optB88-vdW predicts that Hg2Sb12Se7Te14 (space group No. 1) (near configuration) has a calculated largest eigenvalue gap in the neighborhood of the Fermi level of 0.430 eV and a calculated occupied-unoccupied gap of 0.000 eV.